DFT results

| Crystal | Case | Theory | Remark | Result |
|---|---|---|---|---|
| monoclinic P21/c Hf0.5Zr0.5O2 with 12.5% cation-site Gd doping and 3.12% of O sites vacant for charge compensation | coherent with the (001) plane of the polar phase at +2% biaxial strain, in its own most stable orientation, one SQS supercell (Hf14Zr14Gd4O62) | r2SCAN+rVV10 | not checked against measurements | ⟨ε^S⟩, static relative permittivity 18.4; static out-of-plane κ at fixed strain, long and twofold axes in the film plane 20.5; direction-averaged optical permittivity 4.60; lowest principal low-frequency permittivity at constant strain, electronic plus ionic 16.0; intermediate principal component of the static permittivity tensor (clamped) 18.7; greatest principal value of the static relative permittivity tensor at zero strain change 20.6 |
| Ge-substituted Hf0.5Zr0.5O2 with the tetragonal P42/nmc structure and an Ge cation fraction of 6.25% | stress-free, Hf15Zr15Ge2O64 SQS supercell, one configuration | DFT-r2SCAN | the same calculation in r2SCAN+rVV10 missed its lab check; the cell is held, and may deform if free; functionals disagree widely | ⟨ε^S⟩, static relative permittivity 80.1; lowest principal low-frequency permittivity at constant strain, electronic plus ionic 18.5; intermediate principal component of the static permittivity tensor (clamped) 66.4; greatest principal value of the static relative permittivity tensor at zero strain change 155.4 |
| a (100) superlattice of anatase TiO2 and ZrO2 | 2 and 1 cation planes in turn, stress-free, space group C2/m, the ideal anatase cell's axes, single domain at 0 K and fixed strain | DFT (LDA) | the same calculation in r2SCAN+rVV10 missed its lab check | Tr(ε_static)/3 42.2; zero-frequency relative permittivity along the layer normal 43.8; a-axis static dielectric constant 43.8; static dielectric constant along b 58.2; zero-frequency relative permittivity for E ∥ c 24.7 |
| nitrogen-doped Hf0.5Zr0.5O2, monoclinic P21/c polymorph, 6.25% anion-site substitution, 3.12% of O sites vacant as compensation | stress-free, Hf16Zr16O58N4 SQS supercell, one configuration | DFT-HSE06 | - | ⟨ε^S⟩, static relative permittivity 17.9; lowest principal low-frequency permittivity at constant strain, electronic plus ionic 15.8; intermediate principal component of the static permittivity tensor (clamped) 18.8; greatest principal value of the static relative permittivity tensor at zero strain change 19.0 |
| rutile TiO2 with 1 Dy for Ti and 1 interstitial H in 8 formula units | lowest arrangement found, stress-free, space group P1, the ideal rutile cell's axes a ≤ b, single domain at 0 K and fixed strain | r2SCAN+rVV10 with PBEsol's Born charges and ε∞ | this method missed its lab check; the cell is polar, so this may be a frozen ferroelectric's response; undoped rutile TiO2 comes out much too soft | Tr(ε_static)/3 66.9; a-axis static dielectric constant 62.3; static dielectric constant along b 66.9; zero-frequency relative permittivity for E ∥ c 71.5 |
| monoclinic P21/c ZrO2 with 18.8% cation-site Sc doping and 4.69% of O sites vacant for charge compensation | stress-free, Zr26Sc6O61 SQS supercell, one configuration | DFT-HSE06 | - | ⟨ε^S⟩, static relative permittivity 18.1; lowest principal low-frequency permittivity at constant strain, electronic plus ionic 15.8; intermediate principal component of the static permittivity tensor (clamped) 18.5; greatest principal value of the static relative permittivity tensor at zero strain change 20.0 |
| tetragonal P42/nmc phase of ZrO2 with 6.25% Ge on cation sites, the dopants filling neighbouring cation planes one after another, planes normal to the polar phase's c axis | no applied stress or strain, modeled with a Zr30Ge2O64 cell | DFT-PBEsol | the same calculation in r2SCAN+rVV10 missed its lab check | ⟨ε^S⟩, static relative permittivity 40.1; lowest principal low-frequency permittivity at constant strain, electronic plus ionic 21.3; intermediate principal component of the static permittivity tensor (clamped) 48.0; greatest principal value of the static relative permittivity tensor at zero strain change 51.0 |
| P21/c Hf0.5Zr0.5O2 with 6.25% of the cations replaced by Sn | coherent with the (001) plane of the polar phase at 0% biaxial strain, in its own most stable orientation, one SQS supercell (Hf15Zr15Sn2O64) | DFT-PBEsol | not checked against measurements | ⟨ε^S⟩, static relative permittivity 19.3; out-of-plane static dielectric constant (constant strain, long axis parallel to the film normal, twofold axis perpendicular to it) 16.1; direction-averaged optical permittivity 5.15; lowest principal low-frequency permittivity at constant strain, electronic plus ionic 15.8; intermediate principal component of the static permittivity tensor (clamped) 20.6; greatest principal value of the static relative permittivity tensor at zero strain change 21.5 |
| polar orthorhombic (Pca21) ZrO2 with Sc on 6.25% of the cation sites and compensating vacancies on 1.56% of the O sites | (111) film at +3% biaxial strain, one quasi-random Zr30Sc2O63 cell | DFT (LDA) | not checked against measurements | ⟨ε^S⟩, static relative permittivity 35.9; film k value (static, out-of-plane, fixed strain) 40.4; direction-averaged optical permittivity 5.42; κ along the long axis a (static, fixed strain) 22.7; ε22^S (static) 35.2; static dielectric constant parallel to the polarization axis c at constant strain 49.8 |
| tetragonal (P42/nmc) Hf0.5Zr0.5O2:Lu with Lu at a cation-site fraction of 12.5% and compensating V_O at an O-site fraction of 3.12% | stress-free, Hf14Zr14Lu4O62 SQS supercell, one configuration | r2SCAN+rVV10 | this method missed its lab check | ⟨ε^S⟩, static relative permittivity 30.8; lowest principal low-frequency permittivity at constant strain, electronic plus ionic 24.9; intermediate principal component of the static permittivity tensor (clamped) 32.3; greatest principal value of the static relative permittivity tensor at zero strain change 35.0 |
| Sc-doped SrTiO3 perovskite with 1 Sc on Ti sites and 1 interstitial hydrogen per 8 f.u. | most favorable arrangement found, cell and ions relaxed, space group P1, pseudo-cubic axes with a ≤ b ≤ c, monodomain fixed-strain response at 0 K | DFT-PBEsol | the same calculation in r2SCAN+rVV10 missed its lab check; a very soft mode makes the permittivity uncertain along one axis; the cell is polar, so this may be a frozen ferroelectric's response; its symmetry isn't settled; omits the quantum motion that keeps real SrTiO3 non-polar | Tr(ε_static)/3 251; a-axis static dielectric constant 142; static dielectric constant along b 550; zero-frequency relative permittivity for E ∥ c 59.6 |
| polar orthorhombic (Pca21) HfO2 with Ni on 3.12% of the cation sites and compensating vacancies on 1.56% of the O sites | stress-free, one quasi-random Hf31NiO63 cell | DFT-PBEsol | - | ⟨ε^S⟩, static relative permittivity 21.9; κ along the long axis a (static, fixed strain) 19.7; ε22^S (static) 23.8; static dielectric constant parallel to the polarization axis c at constant strain 22.2 |
| polar orthorhombic HfO2 (space group 29) with cation-site Ca at 6.25% and compensating O vacancies on 3.12% of the O sublattice | stress-free, Hf30Ca2O62 SQS supercell, one configuration | DFT (LDA) | - | ⟨ε^S⟩, static relative permittivity 20.9; κ along the long axis a (static, fixed strain) 18.8; ε22^S (static) 21.9; static dielectric constant parallel to the polarization axis c at constant strain 21.8 |
| t-phase HfO2 (P42/nmc) doped with 12.5% Nb (cation-site basis) and 6.25% N (anion-site basis) | stress-free, Hf28Nb4O60N4 SQS supercell, one configuration | DFT-r2SCAN | the same calculation in r2SCAN+rVV10 missed its lab check; the tetragonal cell is distorted, and is tetragonal only on average | ⟨ε^S⟩, static relative permittivity 44.2; lowest principal low-frequency permittivity at constant strain, electronic plus ionic 18.5; intermediate principal component of the static permittivity tensor (clamped) 52.6; greatest principal value of the static relative permittivity tensor at zero strain change 61.3 |
| polar orthorhombic Hf0.5Zr0.5O2 (space group 29) with cation-site Ca at 3.12% and compensating O vacancies on 1.56% of the O sublattice | (111) film, -2% biaxial strain, one Zr16Hf15CaO63 SQS | r2SCAN+rVV10 | not checked against measurements | ⟨ε^S⟩, static relative permittivity 22.3; film k value (static, out-of-plane, fixed strain) 23.8; direction-averaged optical permittivity 4.84; κ along the long axis a (static, fixed strain) 19.1; ε22^S (static) 22.9; static dielectric constant parallel to the polarization axis c at constant strain 24.8 |
| monoclinic Hf0.5Zr0.5O2, space group P21/c, with Ca on 6.25% and Nb on 12.5% of cation sites | stress-free, Hf13Zr13Nb4Ca2O64 SQS supercell, one configuration | r2SCAN+rVV10 | - | ⟨ε^S⟩, static relative permittivity 19.8; lowest principal low-frequency permittivity at constant strain, electronic plus ionic 15.9; intermediate principal component of the static permittivity tensor (clamped) 20.9; greatest principal value of the static relative permittivity tensor at zero strain change 22.6 |
| tetragonal (P42/nmc) ZrO2 with Sr on 6.25% of the cation sites and compensating vacancies on 3.12% of the O sites | stress-free, one quasi-random Zr30Sr2O62 cell | DFT (LDA) | the same calculation in r2SCAN+rVV10 missed its lab check; functionals disagree widely | ⟨ε^S⟩, static relative permittivity 38.2; lowest principal low-frequency permittivity at constant strain, electronic plus ionic 24.6; intermediate principal component of the static permittivity tensor (clamped) 40.6; greatest principal value of the static relative permittivity tensor at zero strain change 49.3 |
| tetragonal (P42/nmc) HfO2:Mg with Mg at a cation-site fraction of 9.38% and compensating V_O at an O-site fraction of 4.69% | stress-free, Hf29Mg3O61 SQS supercell, one configuration | DFT-PBEsol | the same calculation in r2SCAN+rVV10 missed its lab check; the tetragonal cell is distorted, and is tetragonal only on average; nearer to cubic than to tetragonal | ⟨ε^S⟩, static relative permittivity 27.3; lowest principal low-frequency permittivity at constant strain, electronic plus ionic 25.0; intermediate principal component of the static permittivity tensor (clamped) 26.2; greatest principal value of the static relative permittivity tensor at zero strain change 30.5 |
| Sr-doped, O-deficient anatase TiO2 (1 Sr_Ti + 1 V_O in 12 f.u.) | lowest-energy configuration found, relaxed to zero stress, space group P1, parent anatase axes with a ≤ b, single domain at 0 K and constant strain | DFT (LDA) | the same calculation in r2SCAN+rVV10 missed its lab check; the anatase cell is partly reconstructed | Tr(ε_static)/3 33.1; a-axis static dielectric constant 35.5; static dielectric constant along b 38.3; zero-frequency relative permittivity for E ∥ c 25.5 |
| ZrO2 in the polar orthorhombic Pca2_1 structure doped with Sn at 6.25% of cation sites and containing uncompensated O vacancies at 3.12% of O sites | stress-free, Zr30Sn2O62 SQS supercell, one configuration | r2SCAN+rVV10 | not checked against measurements | ⟨ε^S⟩, static relative permittivity 26.0; direction-averaged optical permittivity 5.23; κ along the long axis a (static, fixed strain) 22.2; ε22^S (static) 27.4; static dielectric constant parallel to the polarization axis c at constant strain 28.5 |
| rutile TiO2 with 2 Y for Ti and 1 O vacancy in 8 formula units | lowest arrangement found, (110) film clamped to the lattice of SnO2, space group Imm2, the ideal rutile cell's axes a ≤ b, single domain at 0 K and fixed strain | DFT (LDA) | the same calculation in r2SCAN+rVV10 missed its lab check; for one orientation of the dopants; undoped rutile TiO2 comes out much too soft | Tr(ε_static)/3 46.3; through-thickness static relative permittivity 14.4; a-axis static dielectric constant 38.4; static dielectric constant along b 38.4; zero-frequency relative permittivity for E ∥ c 62.2 |
| tetragonal (P42/nmc) ZrO2 with Te on 3.12% of the cation sites | stress-free, one quasi-random Zr31TeO64 cell | DFT (LDA) | the same calculation in r2SCAN+rVV10 missed its lab check | ⟨ε^S⟩, static relative permittivity 49.0; lowest principal low-frequency permittivity at constant strain, electronic plus ionic 27.1; intermediate principal component of the static permittivity tensor (clamped) 53.4; greatest principal value of the static relative permittivity tensor at zero strain change 66.6 |
| tetragonal (P42/nmc) HfO2 with Y on 12.5% of the cation sites and compensating vacancies on 3.12% of the O sites | clamped to the polar phase's (001) plane at 0% biaxial strain, in its own lowest orientation, one quasi-random Hf28Y4O62 cell | DFT (LDA) | the same calculation in r2SCAN+rVV10 missed its lab check; the tetragonal cell is distorted, and is tetragonal only on average | ⟨ε^S⟩, static relative permittivity 26.8; static κ normal to the film at fixed strain, in-plane fourfold axis 29.6; lowest principal low-frequency permittivity at constant strain, electronic plus ionic 22.6; intermediate principal component of the static permittivity tensor (clamped) 28.3; greatest principal value of the static relative permittivity tensor at zero strain change 29.7 |
| monoclinic polymorph of HfO2 (space group P21/c) | in-plane lattice fixed to the polar phase's (001) plane at -3% biaxial strain, most stable orientation of this phase | DFT-PBEsol | not checked against measurements | ⟨ε^S⟩, static relative permittivity 17.1; out-of-plane static dielectric constant (constant strain, long axis parallel to the film normal, twofold axis perpendicular to it) 14.8; direction-averaged optical permittivity 5.01; lowest principal low-frequency permittivity at constant strain, electronic plus ionic 14.4; intermediate principal component of the static permittivity tensor (clamped) 17.9; greatest principal value of the static relative permittivity tensor at zero strain change 19.1 |